DFT results

When trigonal WMo3S7Se [P3m1, trigonal] is calculated with vdW-DF-C09, the directionally averaged hole effective mass (harmonic mean) is 0.878 m0. We ran DFT (PBE) on Li2SnMoO6 [R-3] and found that its directionally averaged hole effective mass (harmonic mean) is 1.773 m0. When tetragonal Cs2FBr [P4/mbm, tetragonal] is calculated with DFT (PBEsol), the directionally averaged hole effective mass (harmonic mean) is 1.025 m0. We ran DFT (PBE) on Pb2STe [Pmm2] (-3% biaxial strain in the (100) plane) (remark: doubtful) and found that its directionally averaged hole effective mass (harmonic mean) is 0.201 m0. We ran GLLB-SC on monoclinic HfSiC2 [Cm, monoclinic] and found that its directionally averaged hole effective mass (harmonic mean) is 1.553 m0. When tetragonal BST50 (BaSrTi2O6) [P4/mmm, tetragonal] is calculated with DFT (PBEsol) (remark: doubtful), the directionally averaged hole effective mass (harmonic mean) is 1.112 m0. We ran mBJ on CuAg7O4 [R-3m] and found that its directionally averaged hole effective mass (harmonic mean) is 0.676 m0. When orthorhombic WMo3Se8 [Imm2, orthorhombic] (under biaxial strain of +0.8% in the (010) plane) is calculated with PBE+D3(BJ), the directionally averaged hole effective mass (harmonic mean) is 0.851 m0, the E_strain is 1.608 meV atom⁻¹ and the half-trace of the in-plane stress tensor (compression negative) is 1.735 GPa. We ran DFT (r2SCAN) on orthorhombic CsLaZr2O6 [Amm2, orthorhombic] (uniaxial strain ε = -1% along [010]) and found that its directionally averaged hole effective mass (harmonic mean) is 1.399 m0, its E_strain is 1.043 meV atom⁻¹ and its axial stress under uniaxial loading (tensile positive) is -2.283 GPa. When hexagonal CdZnS2 [P6_3mc, hexagonal] (under biaxial strain of +1% in the (10-10) plane) is calculated with DFT-LDA, the directionally averaged hole effective mass (harmonic mean) is 0.382 m0, the E_strain is 1.480 meV atom⁻¹ and the half-trace of the in-plane stress tensor (compression negative) is 1.097 GPa. When Sc3Zn2InO8 [Cm] is calculated with DFT (PBE), the directionally averaged hole effective mass (harmonic mean) is 1.047 m0. When trigonal Sc2InGaO6 [P-3m1, trigonal] is calculated with DFT (PBEsol), the directionally averaged hole effective mass (harmonic mean) is 0.679 m0. We ran r2SCAN+D3(BJ) on monoclinic In5AlP6 [Cm, monoclinic] (uniaxial strain ε = +3% along [001]) and found that its directionally averaged hole effective mass (harmonic mean) is 0.207 m0. We ran DFT (PBE) on an atomically thin sheet of In4TeSeS2 and found that its directionally averaged hole effective mass (harmonic mean) is 0.285 m0. We ran DFT (PBEsol) on HfZrO4 [P21] (+1.2% biaxial strain in the (010) plane) (remark: doubtful) and found that its directionally averaged hole effective mass (harmonic mean) is 2.463 m0. We ran GLLB-SC on In2AlGaO6 [R3] and found that its directionally averaged hole effective mass (harmonic mean) is 1.967 m0.